Computed values

crystal & symmetry & case & theory & remark & log10 of the vacancies per host atom needed to trap half of the O (100 °C) & log10 of the vacancies per host atom needed to trap half of the O (400 °C) & log10 of the vacancies per host atom needed to trap half of the O (800 °C) \\
\hline
hexagonal niobium disilicide & #180 & one O atom captured by the Si monovacancy & DFT-r2SCAN & not checked against measurements & -22.8 & -12.9 & -8.3 \\